Computed values

GGA-PBEsol run on NiNb [Pm-3m] finished: density = 8.952 g/cm³, mean distance to the nearest neighbour = 2.634 Å, lattice constant a = 3.041 Å, mean distance from the Nb site to its 8 nearest neighbours = 2.634 Å